hexagonal LiZnSb (P6₃mc, No. 186) by r2SCAN meta-GGA -> enthalpy of formation -0.5 eV/atom
ScNb₂O₆ (P4₂/mnm, No. 136) by r2SCAN0 -> enthalpy of formation -3.2 eV/atom